| Crystal | Symmetry | Case | Theory | Binding energy of the loosest Li atom [eV] | Voltage for the loosest Li atom [V] | Volume that the loosest Li atom takes up [Å³] | Change of the cell's net moment with one Li atom removed [μB] |
|---|---|---|---|---|---|---|---|
| Li2Sb | P-62m | element: Li | r²SCAN | 1.40 | 1.40 | 6.2 | 0.00 |